Calculated properties

We ran r2SCAN meta-GGA on a (001)-oriented CrAl2 surface (Pnma) (Al termination above Cr) and found that its work function Φ is 4.30 eV.
We ran r2SCAN with HSE06 band edges on a Fe dopant on a Mg site in Mg5Se4S (Immm) (4i position, fractional coordinates 0, 0, 0.2) and found that its 0–0 transition energy for electron capture starting from charge state +1 is 1.86 eV, its E_rel (e⁻ capture at q = +1) is 0.38 eV, its mean energy of the phonons coupled to electron capture by a center of charge +1 is 29 meV, its lower limit on the Huang–Rhys factor for electron capture by a center of charge +1 is 12.9, its classical barrier for nonradiative electron capture in the +1 charge state is 1.47 eV and its photoluminescence peak energy for radiative recombination of a conduction-band electron with the defect in charge state +1 is 1.49 eV.
We ran r2SCAN meta-GGA on Mn as a dilute alloying solute in eta-Ta2N3 (Pnma) (remark: it replaces Ta) and found that its solution enthalpy at the solid solubility limit is 1.47 eV, its volume change ΔV is -1.3 Å³ per solute atom and its magnetic moment of the solute atom is 2.8 μB.
We ran HSE06 hybrid DFT on Sn on In's site in In2Te3 (I41md) (remark: further charges may be stable) and found that its (+/−) defect level above the top of the valence band is 1.05 eV and its (+/−) defect level below the bottom of the conduction band is 0.87 eV.
We ran r2SCAN meta-GGA on the (11-20) surface of Mg2Rh3Te (P-3m1) (ending in Mg2Rh3Te over Mg2Rh3Te) and found that its E_surf is 0.90 J/m2.
We ran r2SCAN with HSE06 band edges on a vacant vanadium site in AlVO4 (C2/m) (in the growth limit that most favours this defect) and found that its defect formation energy at mid-gap is 6.10 eV.
We ran r2SCAN meta-GGA on the (10-10) surface of Zr5GaSn3 (P63/mcm) (ending in Sn over Zr) and found that its work function Φ is 4.34 eV.
We ran HSE06 hybrid DFT on a P-on-Ga antisite defect in GaP and found that its emission linewidth at room temperature for electron capture by the +2 charge state is 0.31 eV.
When the (010) surface of black P (Cmce) (ending in P over P) is calculated with r2SCAN+rVV10, the outward relaxation of surface P atoms relative to the slab center is -0.01 Å.
We ran r2SCAN with HSE06 band edges on an Al dopant on a Si site in olivine-type Mg2SiS4 (in the growth limit that most favours this defect) (remark: further charges may be stable) and found that its ΔEf(q = +2) with the Fermi energy at the VBM is 1.19 eV, its ΔEf(q = +1) with the Fermi energy at the VBM is 1.16 eV, its ΔEf(q = 0) with the Fermi energy at the VBM is 1.10 eV and its ΔEf(q = -1) with the Fermi energy at the VBM is 1.80 eV.
We ran r2SCAN meta-GGA on BaV8O16 (P-1) and found that its cell volume per atom is 11.4 Å3/atom.
We ran r2SCAN+rVV10 with HSE06 band edges on Zr on Dy's site in RbDyS2 (R-3m) (remark: further charges may be stable) and found that its emission linewidth at room temperature for hole capture by the 0 charge state is 0.36 eV.